Computed values

rev-vdW-DF2//r2SCAN+rVV10 run on clean Cu(111) surface, reaction Hf(OtBu)4 → Hf(OtBu)3* + OtBu* (Hf(OtBu)4 = tetrakis(tert-butoxo)hafnium) at a full inhibitor layer of aniline (bound by aniline → C6H6N* + ½ H2; 5.4 per nm²), less one molecule per cell,, 1.48 nm² surface unit cell (remark: not checked against measurements; a surface atom is drawn up, over an unknown barrier; from a constrained structure, not a true saddle; the inhibitors move aside, over an unknown barrier) finished: TS energy relative to separated reactants = 3.43 eV, activation barrier from the adsorbed state = 4.16 eV, ETS(inhibited) − ETS(uninhibited), each at its best site = 3.78 eV